Calculated properties

the gas-phase reaction Zr(vinyl)4 → ZrH(vinyl)3 + C2H2 | transition-state theory on CCSD(T)//ωB97M-V (remark: not checked against measurements; the saddle lies below the separated products) | lg(k∞/s⁻¹) at T = 200 °C -4.7 | lg(k∞/s⁻¹) at T = 300 °C -1.5 | lg(k∞/s⁻¹) at T = 400 °C 0.7